compound & case & functional & remark & core-level O 1s binding-energy shift (relative to its element's mean in the defect-free film) [eV] \\
\hline
amorphous InGaZnO4 of low density (5.24 g/cm³) & O atom (neighbours Zn at 1.91 Å (which has 4 O), In at 2.06 Å (5 O), In at 2.10 Å (5 O); 2.82 Å from the defect) at interstitial H (charge -1; as H on metal; nearest metals Zn at 1.6 Å, In at 2.0 Å, Ga at 2.9 Å, Ga at 3.1 Å and In at 3.3 Å) & HSE06 ΔSCF on r2SCAN geometries & not checked against measurements; a learned potential made the glass; usually not the lowest form at this charge; without the cell's charged background, about 0.2 eV higher per unit of positive charge & -1.52 \\